With PET-OMat-S (machine-learned potential), we obtain for Sn6Ge14As (space group #8) (middle pair) an energy of the pair relative to the two isolated defects of 0.268 eV.

Calculations on Cd5HgSbSe5 (space group #146) (middle pair) with r2SCAN+D3(BJ)-ATM (remark: doubtful: the reference from which the result counts may be unsound) yield an energy of the pair relative to the two isolated defects of -0.292 eV.

Calculations on Ta6S11Br (space group P31m) (close pair) with r2SCAN+D3(BJ)-ATM (remark: doubtful: the cells may differ in a second way, such as a distortion that only some of them made, so their differences needn't come from the stated change) yield an energy of the pair relative to the two isolated defects of 0.098 eV.

With DFT-HSE06, we obtain for Ca3Ta3WN7Cl (space group #160) (far pair) (remark: doubtful: it includes the strain energy of another functional's geometry) an energy of the pair relative to the two isolated defects of -0.226 eV.

With r2SCAN-L, we obtain for Nb5AsTe2 (space group #6) (far pair) (remark: doubtful: it includes the strain energy of another functional's geometry) an energy of the pair relative to the two isolated defects of -1.159 eV.

Calculations on Li2Ni13Au5 (space group #1) (close pair) with DFT-r2SCAN (remark: doubtful) yield an energy of the pair relative to the two isolated defects of -0.001 eV.

Calculations on Bi2Si3O8Br (space group P1) (middle pair) with BEEF-vdW (remark: doubtful: it includes the strain energy of another functional's geometry) yield an energy of the pair relative to the two isolated defects of -3.674 eV.

Calculations on CoNi6Ge (space group #38) (far pair) with DFT-HSE06 (remark: doubtful: it includes the strain energy of another functional's geometry) yield an energy of the pair relative to the two isolated defects of 0.226 eV.

With DFT-PBEsol, we obtain for Fe8NiGa3 (space group #2) (middle pair) (remark: doubtful: the cells may differ in a second way, such as a distortion that only some of them made, so their differences needn't come from the stated change) an energy of the pair relative to the two isolated defects of -0.018 eV.

With r2SCAN+SOC, we obtain for ordered Ta0.25Nb1.75C (space group #8) (middle pair) (remark: doubtful: it includes the strain energy of another functional's geometry) an energy of the pair relative to the two isolated defects of -0.078 eV.

With DFT-HSE06, we obtain for Mn6Cu5AuGa6 (space group #12) (close pair) (remark: doubtful: it includes the strain energy of another functional's geometry) an energy of the pair relative to the two isolated defects of -0.047 eV.

Calculations on Ga13Si2Al5B5As25 (space group #8) (middle pair) with DFT-r2SCAN (remark: doubtful: it includes the strain energy of another functional's geometry) yield an energy of the pair relative to the two isolated defects of 0.301 eV.

Calculations on SbSe11Cl6 (space group #8) (far pair) with r2SCAN+D3(BJ) (remark: doubtful: the reference from which the result counts may be unsound) yield an energy of the pair relative to the two isolated defects of -1.365 eV.

With PET-OMat-S (machine-learned potential), we obtain for Sc2Co7NiAl2 (space group #35) (close pair) an energy of the pair relative to the two isolated defects of 0.000 eV.

With HSEsol, we obtain for Mg4Pd9AuP4 (space group Cm) (far pair) (remark: doubtful: it includes the strain energy of another functional's geometry) an energy of the pair relative to the two isolated defects of 0.743 eV.

With r2SCAN+D3(BJ)-ATM+SOC, we obtain for YSb7 (space group #6) (far pair) (remark: doubtful: it includes the strain energy of another functional's geometry) an energy of the pair relative to the two isolated defects of -0.387 eV.